DFT results

We ran LAK on r2SCAN geometries on an O atom (bonded to 1 Ga and 3 Zn; 3.11 Å from the defect) at an O vacancy holding one H (charge -1; as H on metal; the missing O was bonded to 4 Zn; nearest metals Zn at 1.8 Å, Zn at 1.8 Å, Zn at 2.0 Å, Zn at 2.2 Å and Ga at 3.1 Å) in a-GaZnO (Ga:Zn = 1:2) (remark: such values missed their lab check; a learned potential made the glass; it may ionize in a larger cell; metals trap two of the electrons, and in HSE06 such forms are almost never as stable as charge +1) and found that its ¹⁷O quadrupole coupling C_Q (eQV_zz/h) is 3.86 MHz. We ran LAK on r2SCAN geometries on an O atom (of a hydroxyl; neighbours Zn at 2.06 Å (which has 4 O), In at 2.16 Å (5 O), In at 2.30 Å (6 O); H at 1.019 Å; 1.02 Å from the defect) at interstitial H (charge +1; as a hydroxyl; nearest metals Zn at 2.3 Å, Zn at 2.4 Å, In at 2.6 Å, In at 2.8 Å and In at 2.9 Å) in a-InZnO (In:Zn = 1:3) (remark: such values missed their lab check; a learned potential made the glass; the sign means little, as η is near 1) and found that its ¹⁷O quadrupole coupling C_Q (eQV_zz/h) is -3.62 MHz and its electric field gradient asymmetry parameter is 0.74. When an O atom (bonded to 2 Ga and 1 Zn; 3.49 Å from the defect) at interstitial H (charge -1; as H on metal; nearest metals Zn at 1.5 Å, Zn at 2.0 Å, Zn at 2.7 Å, Zn at 2.8 Å and Zn at 3.0 Å) in a-GaZnO (Ga:Zn = 1:5) is calculated with HSE06 on r2SCAN geometries (remark: such values missed their lab check; a learned potential made the glass; usually not the lowest form at this charge), the ¹⁷O quadrupole coupling C_Q (eQV_zz/h) is 5.15 MHz. When an O atom (bonded to 1 In and 2 Ga; 2.90 Å from the defect) at interstitial H (charge +1; as a hydroxyl; nearest metals Zn at 2.4 Å, Ga at 2.6 Å, In at 2.7 Å, Ga at 2.9 Å and Ga at 3.3 Å) in amorphous InGaZnO_x (In/Ga/Zn molar ratio 1/4/1) is calculated with r²SCAN (remark: such values missed their lab check; a learned potential made the glass), the ¹⁷O quadrupole coupling C_Q (eQV_zz/h) is 5.38 MHz and the electric field gradient asymmetry parameter is 0.54. When an O atom (bonded to 4 In at 2.15 to 2.32 Å) in a-InGaO (In:Ga = 2:1) (defect-free, melt-quenched sample 4) is calculated with LAK on r2SCAN geometries (remark: such values missed their lab check; a learned potential made the glass), the ¹⁷O quadrupole coupling C_Q (eQV_zz/h) is -1.61 MHz. We ran LAK on r2SCAN geometries on an O atom (bonded to 3 In and 1 Zn at 2.07 to 2.25 Å) in a-InZnO (In:Zn = 2:1) (defect-free, melt-quenched sample 3) (remark: such values missed their lab check; a learned potential made the glass) and found that its ¹⁷O quadrupole coupling C_Q (eQV_zz/h) is -2.21 MHz. When an O atom (bonded to 3 In and 1 Ga; 2.70 Å from the defect) at an O vacancy holding two H (charge +2; as one H on metal and a hydroxyl; the missing O was bonded to 3 In and 1 Ga; nearest metals Ga at 1.8 Å, In at 2.2 Å, In at 2.5 Å, In at 2.8 Å and In at 3.6 Å) in amorphous InGaZnO_x (In/Ga/Zn molar ratio 10/1/1) is calculated with LAK on r2SCAN geometries (remark: such values missed their lab check; a learned potential made the glass; includes a lasting rearrangement of the glass), the ¹⁷O quadrupole coupling C_Q (eQV_zz/h) is -2.61 MHz. We ran HSE06 on r2SCAN geometries on an O atom (bonded to 2 In and 2 Ga; 3.92 Å from the defect) at an O vacancy holding one H (charge +1; as H on metal; the missing O was bonded to 2 In and 2 Ga; nearest metals Ga at 1.8 Å, Ga at 2.1 Å, In at 2.5 Å, In at 2.6 Å and In at 3.6 Å) in amorphous In-Ga-Zn oxide (In:Ga:Zn = 3:2:1) (remark: such values missed their lab check; a learned potential made the glass) and found that its ¹⁷O quadrupole coupling C_Q (eQV_zz/h) is -3.13 MHz. When an O atom (bonded to 3 In at 2.08 to 2.13 Å) (the lower in coupling of 2 such) in amorphous InGaZnO_x (In/Ga/Zn molar ratio 3/1/1) (defect-free, melt-quenched sample 8) is calculated with LAK on r2SCAN geometries (remark: such values missed their lab check; a learned potential made the glass), the ¹⁷O quadrupole coupling C_Q (eQV_zz/h) is 4.50 MHz. When an O atom (bonded to 3 In; to 4 In without the defect; 2.81 Å from the defect) at interstitial H (charge -1; as a hydroxyl; nearest metals Ga at 2.4 Å, In at 2.7 Å, In at 2.7 Å, In at 2.9 Å and In at 3.1 Å) in amorphous InGaZnO_x (In/Ga/Zn molar ratio 4/1/1) is calculated with LAK on r2SCAN geometries (remark: such values missed their lab check; a learned potential made the glass; metals trap two of the electrons, and in HSE06 such forms are almost never as stable as charge +1; includes a lasting rearrangement of the glass), the ¹⁷O quadrupole coupling C_Q (eQV_zz/h) is -2.34 MHz. We ran HSE06 on r2SCAN geometries on an O atom (bonded to 2 Ga and 1 Zn; 3.21 Å from the defect) at interstitial H (charge -1; as H on metal; nearest metals Zn at 1.6 Å, Zn at 1.8 Å, Ga at 2.8 Å, Zn at 2.9 Å and Zn at 2.9 Å) in a-GaZnO (Ga:Zn = 1:1) (remark: such values missed their lab check; a learned potential made the glass; usually not the lowest form at this charge) and found that its ¹⁷O quadrupole coupling C_Q (eQV_zz/h) is 4.64 MHz. When an O atom (bonded to 2 In and 1 Ga at 1.81 to 2.18 Å) in amorphous InGaZnO_x (In/Ga/Zn molar ratio 2/1/2) (defect-free, melt-quenched sample 5) is calculated with r2SCAN with semicore states (remark: such values missed their lab check; a learned potential made the glass), the ¹⁷O quadrupole coupling C_Q (eQV_zz/h) is 4.68 MHz. When an O atom (bonded to 2 Ga and 1 Zn; 2.86 Å from the defect) at an O vacancy (charge 0; the missing O was bonded to 3 Ga; nearest metals Ga at 1.5 Å, Ga at 1.6 Å, Ga at 2.1 Å, Ga at 3.6 Å and Ga at 3.7 Å) in a-GaZnO (Ga:Zn = 5:1) is calculated with HSE06 on r2SCAN geometries (remark: such values missed their lab check; a learned potential made the glass), the ¹⁷O quadrupole coupling C_Q (eQV_zz/h) is 4.98 MHz. When an O atom (bonded to 1 In, 1 Ga and 1 Zn; 2.70 Å from the defect) at interstitial H (charge -1; as H on metal; nearest metals Zn at 1.7 Å, Ga at 1.9 Å, Ga at 2.8 Å, In at 2.8 Å and Zn at 2.9 Å) in amorphous In-Ga-Zn oxide (In:Ga:Zn = 1:3:6) is calculated with r²SCAN (remark: such values missed their lab check; a learned potential made the glass; usually not the lowest form at this charge), the ¹⁷O quadrupole coupling C_Q (eQV_zz/h) is 3.68 MHz and the electric field gradient asymmetry parameter is 0.70. We ran r²SCAN on an O atom (bonded to 2 Ga and 1 Zn; 2.45 Å from the defect) at an O vacancy with one H 2.0 Å away (charge -1; as H on metal; the missing O was bonded to 2 Ga and 2 Zn; the metals nearest to the vacant site are Ga at 1.5 Å, Zn at 1.6 Å, Ga at 2.0 Å, Zn at 2.7 Å and Zn at 2.8 Å) in a-GaZnO (Ga:Zn = 2:1) (remark: such values missed their lab check; a learned potential made the glass; metals trap two of the electrons) and found that its ¹⁷O quadrupole coupling C_Q (eQV_zz/h) is 5.17 MHz and its electric field gradient asymmetry parameter is 0.37. We ran LAK on r2SCAN geometries on an O atom (bonded to 1 In, 2 Ga and 1 Zn; 3.07 Å from the defect) at an O vacancy holding one H (charge -1; as H on metal; the missing O was bonded to 3 Ga; nearest metals Ga at 1.7 Å, Ga at 2.0 Å, Ga at 2.2 Å, Ga at 3.0 Å and Zn at 3.3 Å) in InGaZnO4 (amorphous, quench rate = 3 K/ps) (remark: such values missed their lab check; a learned potential made the glass; metals trap two of the electrons, and in HSE06 such forms are almost never as stable as charge +1) and found that its ¹⁷O quadrupole coupling C_Q (eQV_zz/h) is -3.47 MHz. When an O atom (bonded to 1 Ga and 2 Zn; 3.01 Å from the defect) at interstitial H (charge +1; as a hydroxyl; nearest metals Zn at 2.4 Å, In at 2.5 Å, Zn at 2.6 Å, Ga at 2.8 Å and Zn at 3.5 Å) in amorphous InGaZnO_x (In/Ga/Zn molar ratio 1/3/2) is calculated with HSE06 on r2SCAN geometries (remark: such values missed their lab check; a learned potential made the glass), the ¹⁷O quadrupole coupling C_Q (eQV_zz/h) is 4.86 MHz. When an O atom (bonded to 3 Ga; 3.06 Å from the defect) at an O vacancy with one H 2.3 Å away (charge -1; as H on metal; the missing O was bonded to 1 In and 3 Ga; the metals nearest to the vacant site are Ga at 1.6 Å, Ga at 1.7 Å, Ga at 2.3 Å, In at 2.7 Å and Ga at 3.3 Å) in a-InGaO (In:Ga = 1:2) is calculated with LAK on r2SCAN geometries (remark: such values missed their lab check; a learned potential made the glass; metals trap two of the electrons, and in HSE06 such forms are almost never as stable as charge +1), the ¹⁷O quadrupole coupling C_Q (eQV_zz/h) is 5.16 MHz. We ran LAK on r2SCAN geometries on an O atom (bonded to 2 In and 1 Ga; 3.97 Å from the defect) at an O vacancy (charge +2; the missing O was bonded to 1 In and 2 Ga; nearest metals Ga at 1.8 Å, In at 1.9 Å, Ga at 2.9 Å, Ga at 3.2 Å and In at 3.7 Å) in a-InGaO (In:Ga = 1:1) (remark: such values missed their lab check; a learned potential made the glass) and found that its ¹⁷O quadrupole coupling C_Q (eQV_zz/h) is 4.28 MHz. We ran LAK on r2SCAN geometries on an O atom (bonded to 4 In; 3.97 Å from the defect) at interstitial H (charge -1; as H on metal; nearest metals In at 1.8 Å, In at 1.9 Å, Zn at 2.2 Å, Zn at 3.5 Å and In at 3.5 Å) in a-InZnO (In:Zn = 5:1) (remark: such values missed their lab check; a learned potential made the glass; usually not the lowest form at this charge) and found that its ¹⁷O quadrupole coupling C_Q (eQV_zz/h) is -2.46 MHz. When an O atom (bonded to 2 In and 2 Zn at 1.93 to 2.26 Å) in a-InZnO (In:Zn = 1:1) (defect-free, melt-quenched sample 6) is calculated with LAK on r2SCAN geometries (remark: such values missed their lab check; a learned potential made the glass), the ¹⁷O quadrupole coupling C_Q (eQV_zz/h) is 2.39 MHz. When an O atom (bonded to 3 Ga; 2.65 Å from the defect) (the lower in coupling of 2 such) at an O vacancy holding one H (charge +1; as H on metal; the missing O was bonded to 3 Ga; nearest metals Ga at 1.9 Å, Ga at 1.9 Å, Ga at 2.2 Å, Ga at 3.2 Å and Ga at 3.4 Å) in Ga2O3 in the amorphous phase is calculated with LAK on r2SCAN geometries (remark: such values missed their lab check; a learned potential made the glass; the sign means little, as η is near 1), the ¹⁷O quadrupole coupling C_Q (eQV_zz/h) is -4.25 MHz. We ran HSE06 on r2SCAN geometries on an O atom (of a hydroxyl; neighbours Zn at 1.92 Å (which has 4 O), Zn at 2.04 Å (4 O), In at 2.35 Å (6 O); H at 1.000 Å; 1.0 Å from the defect) at interstitial H (charge -1; as a hydroxyl; nearest metals Zn at 2.3 Å, Zn at 2.4 Å, In at 2.8 Å, Zn at 3.0 Å and In at 3.0 Å) in a-InZnO (In:Zn = 1:2) (remark: such values missed their lab check; a learned potential made the glass; it may ionize in a larger cell; metals trap two of the electrons, and in HSE06 such forms are almost never as stable as charge +1) and found that its ¹⁷O quadrupole coupling C_Q (eQV_zz/h) is -3.98 MHz and its electric field gradient asymmetry parameter is 0.36. When an O atom (of a hydroxyl; neighbours Ga at 1.96 Å (which has 5 O), In at 2.13 Å (6 O); H at 0.989 Å; 0.99 Å from the defect) at interstitial H (charge +1; as a hydroxyl; nearest metals Ga at 2.5 Å, Ga at 2.6 Å, In at 2.7 Å, Ga at 3.2 Å and Ga at 3.4 Å) in amorphous In-Ga oxide (In:Ga = 1:5) is calculated with HSE06 on r2SCAN geometries (remark: such values missed their lab check; a learned potential made the glass; includes a lasting rearrangement of the glass), the ¹⁷O quadrupole coupling C_Q (eQV_zz/h) is 7.09 MHz and the electric field gradient asymmetry parameter is 0.60.